Relaxed structures from a DFT study of a free-standing 0.42 nm thick (11-20) film of Pd2Al3 (P-3m1); 2 atomic layers

They can include metastable forms, forms that only their symmetry keeps from distorting, and reference structures, such as a clean host or a free molecule. Many lattices were held, and may come from another functional.

A film (6 Al and 4 Pd atoms), relaxed in PBEsol:
10
Lattice="5.1589 0 0 0 7.3065 0 0 0 17.1" pbc="T T F"
Pd 4.344 1.225 7.504
Al 0 3.653 7.529
Pd 0.815 6.082 7.504
Al 1.802 1.155 7.62
Al 3.357 6.152 7.62
Al 3.357 2.498 9.48
Al 1.802 4.808 9.48
Al 0 0 9.571
Pd 0.815 2.428 9.596
Pd 4.344 4.878 9.596

A film (6 Al and 4 Pd atoms), relaxed in r2SCAN:
10
Lattice="5.1589 0 0 0 7.3065 0 0 0 17.1" pbc="T T F"
Pd 4.339 1.225 7.488
Al 0 3.653 7.543
Pd 0.819 6.082 7.488
Al 1.801 1.157 7.629
Al 3.358 6.149 7.629
Al 3.358 2.496 9.471
Al 1.801 4.811 9.471
Al 0 0 9.557
Pd 0.819 2.428 9.612
Pd 4.339 4.878 9.612
